First-principles data

According to r2SCAN+rVV10, tetragonal (P42/nmc) Hf0.5Zr0.5O2 with Y on 6.25% of the cation sites and Ta on 6.25% of the cation sites (stress-free, one quasi-random Hf14Zr14Y2Ta2O64 cell) (remark: not checked against measurements) has a K_VRH of 181 GPa and a Hill-averaged shear modulus of 59 GPa.

At the HSE06 level, polar orthorhombic (space group No. 29) ZrO₂ co-substituted with Al (12.5% of cation sites) and Ge (6.25% of cation sites) plus compensating O-site vacancies (3.12% of O sites) (σ = 0, single SQS configuration, Zr₂₆Al₄Ge₂O₆₂) (remark: not checked against measurements; the polar phase is strongly distorted; uncertain, as one strain is very soft) shows a K_VRH of 130 GPa and a Hill-averaged shear modulus of 58 GPa.

At the HSE06 level, polar orthorhombic (Pca21) Hf₀.₂₅Zr₀.₇₅O₂ with Ce on 3.12% of the cation sites (σ = 0, single SQS configuration, Zr₂₄Hf₇CeO₆₄) (remark: not checked against measurements) shows a K_VRH of 210 GPa and a Hill-averaged shear modulus of 109 GPa.

At the PBEsol level, ZrO₂:Yb (Pca2₁, 12.5% cation-site substitution, 3.12% of O sites vacant for charge balance) (σ = 0, single SQS configuration, Zr₂₈Yb₄O₆₂) (remark: not checked against measurements; uncertain, as one strain is very soft) shows a K_VRH of 199 GPa and a Hill-averaged shear modulus of 79 GPa.

At the HSE06 level, cation-codoped polar orthorhombic Hf₀.₅Zr₀.₅O₂ containing Ca (6.25% of cation sites) and W (6.25% of cation sites) (σ = 0, single SQS configuration, Hf₁₄Zr₁₄Ca₂W₂O₆₄) (remark: not checked against measurements) shows a K_VRH of 185 GPa and a Hill-averaged shear modulus of 101 GPa.

According to r2SCAN+rVV10, monoclinic (P21/c) ZrO2 with S on 6.25% of the anion sites (Zr₃₂O₆₀S₄ supercell, cell shape and volume relaxed to zero stress) (remark: not checked against measurements) has a K_VRH of 176 GPa and a Hill-averaged shear modulus of 88 GPa.

According to r2SCAN+rVV10, monoclinic P21/c HfO₂ with 9.38% cation-site Cd doping and 4.69% of O sites vacant for charge compensation (σ = 0, single SQS configuration, Hf₂₉Cd₃O₆₁) (remark: not checked against measurements) has a K_VRH of 197 GPa and a Hill-averaged shear modulus of 89 GPa.

According to r2SCAN, polar orthorhombic (Pca21) HfO2 with Be on 6.25% of the cation sites and compensating vacancies on 3.12% of the O sites (stress-free, one quasi-random Hf30Be2O62 cell) (remark: not checked against measurements) has a K_VRH of 198 GPa and a Hill-averaged shear modulus of 96 GPa.

At the PBEsol level, polar orthorhombic (Pca21) HfO₂ with C on 3.12% of the cation sites (σ = 0, single SQS configuration, Hf₃₁CO₆₄) (remark: not checked against measurements) shows a K_VRH of 210 GPa and a Hill-averaged shear modulus of 105 GPa.

At the HSE06 level, cation-codoped polar orthorhombic HfO₂ containing La (6.25% of cation sites) and Mo (3.12% of cation sites) (σ = 0, single SQS configuration, Hf₂₉La₂MoO₆₄) (remark: not checked against measurements) shows a K_VRH of 165 GPa and a Hill-averaged shear modulus of 94 GPa.

At the r2SCAN+rVV10 level, polar orthorhombic (Pca21) ZrO2 with Ga on 6.25% of the cation sites and F on 3.12% of the anion sites (stress-free, one quasi-random Zr30Ga2O62F2 cell) (remark: not checked against measurements) shows a K_VRH of 196 GPa and a Hill-averaged shear modulus of 98 GPa.

According to r2SCAN+rVV10, polar orthorhombic ZrO₂ doped with 6.25% La (cation-site basis) with both compensating (1.56%) and uncompensated (3.12%) vacancies on the O sites (σ = 0, single SQS configuration, Zr₃₀La₂O₆₁) (remark: not checked against measurements; the gap is narrow, which makes responses unsure) has a K_VRH of 193 GPa and a Hill-averaged shear modulus of 95 GPa.